DFT results

Task: estimate the r2SCAN+rVV10 result for a freestanding anatase (I41/amd) TiO₂ (101) slab with 6 cation layers (p(2×1), clean surfaces, 2 In on Ti sites plus 1 O vacancy per 39 Å², dopants one cation layer below the surface) (remark: this method missed its lab check).
Answer: segregation energy of In from the film's middle, negative if favorable -0.020 eV per In